{"compound": "Mo(C₂H₄)F₄/Mo(110)", "method": "rev-vdW-DF2", "remark": "some starts fell apart, so it may be short-lived", "net QTAIM charge on the adsorbate [e]": -1.81, "work function change upon adsorption at one adsorbate per 1.12 nm² [eV]": 0.59, "highest adsorbate normal-mode frequency (harmonic approximation) [cm⁻¹]": 2994}
{"compound": "SiCl2N(CH3)2 adsorbed on Ni/Si-terminated NiSi(111)", "method": "rev-vdW-DF2", "net QTAIM charge on the adsorbate [e]": -0.26, "work function change upon adsorption at one adsorbate per 1.16 nm² [eV]": -0.42, "highest adsorbate normal-mode frequency (harmonic approximation) [cm⁻¹]": 3053}